Calculated properties

1. CrAu$_3$ (Pm$\bar{3}$m), +2% (001) biaxial strain: LDA volume 16 Å³/atom
2. BaPd2Si (Pmmn): MACE-MPA-0 (machine-learned potential) lowest optical phonon at the zone centre (negative if imaginary) 48.09 cm⁻¹
3. Ba$_2$CoCuN (P4/mmm), using the Ba$_2$CoAuN cell parameters: GGA-PBEsol (remark: doubtful) largest spin moment on one atom 0.000 μB
4. Pd$_3$Tl$_2$SeS (R3m): r²SCAN elastic constant C33 78.25 GPa, elastic constant C44 18.62 GPa, Poisson's ratio (Hill average) 0.373, longitudinal speed of sound in a polycrystal 2.865 km/s, transverse speed of sound in a polycrystal 1.290 km/s, elastic Debye temperature 157.7 K